Calculated properties

Compound  Space group  Case  Theory  Remark  Result
TaNb₄Mn₅ (1 0 1)  P4/mmm, tetragonal  11.9 Å thick film  GGA-PBEsol  -  work function Φ 3.94 eV
ZrPdIn₂ (0 0 1)  Cmcm, orthorhombic  3.5 Å thick film  PBEsol+DMFT  -  largest long-lived d-shell local moment in the paramagnetic state 0.019 Bohr magnetons; highest instantaneous on-site magnetic moment of the d electrons 0.765 Bohr magnetons; mass enhancement m*/m 1.003
ScPd₆Sb  P4/mmm, tetragonal  neutral O at an interstitial site, 32 atoms per supercell, pure elements as reference  HSE06 hybrid DFT  doubtful: it includes the strain energy of another functional's geometry  formation energy 0.57 eV
Ti3MoC4  C2/m  (010) surface, 6.1 Å film  r2SCAN meta-GGA  -  calculated band gap E_g 0.00 eV
Y₈Ge₅Te  I-4, tetragonal  Pb-for-Ge substitution (site 1 of 2), site fraction 1/10  HSE06 hybrid DFT  -  substitution energy E_sub 0.78 eV
In5Ga2Sb7  F222  Sn substituting for In (site 3 of 3), 1 in 15  GGA-PBEsol  -  density of states within about 0.4 eV of the Fermi energy 0.429 states/eV per atom
Hf₂Zr₃C₂N₃  R3m, rhombohedral  -  r2SCAN meta-GGA  doubtful  density of states within about 0.4 eV of the Fermi energy 0.210 states/eV per atom
La3BiO  R-3m  W substituting for Bi, 1 in 7  GGA-PBEsol  -  density of states within about 0.4 eV of the Fermi energy 0.918 states/eV per atom
TeS₂  C2, monoclinic  isolated sheet, 2L  r²SCAN+D3(BJ)  -  conduction band minimum below the vacuum level 3.88 eV
Ba₃Zn₄Ge₂ (1 1 0)  C2/m, monoclinic  16.5 Å thick film  HSE06 hybrid DFT  -  density of states within about 0.2 eV of the Fermi energy 0.469 states/eV per atom
VRu  -  thin film exposing the (110) face, roughly 8 Å in thickness, outermost Ru sites occupied by Cu  GGA-PBEsol  -  magnetic moment 0.60 μB per atom
Y₄SiAs₂Se  I-4m2, tetragonal  Bi-for-Se substitution, site fraction 1/8  HSEsol  -  density of states within about 0.4 eV of the Fermi energy 0.177 states/eV per atom